Computed values

| Formula | Case | Method | Remark | Result |
|---|---|---|---|---|
| diffusion of H along the (11-24)[1-100] symmetric tilt GB in hcp Ru | - | DFT-PBEsol | the same calculation in r2SCAN missed its lab check | energy of the substitutional H above the most stable state of H there 1.45 eV; energy of the interstitial H above the most stable state of H there 0.00 eV |
| Si(111), with one H on each top Si atom | etch step Br2(g) → Br (on a further Si) + Br (on a further Si), with the surface's Si-Si parted, and Si-H formed (the first reaction of Br2 near the Ge-Si back bond of (*Si)GeBr3), 1.15 nm² cell | r2SCAN+rVV10 | this method missed its lab check on barriers; another bond may react more easily | activation barrier (from the adsorbed state) 0.80 eV; transition-state energy (relative to the separated reactants) 0.42 eV; reverse barrier 0.47 eV; overall barrier (largest rise from any state to a later one) 0.80 eV |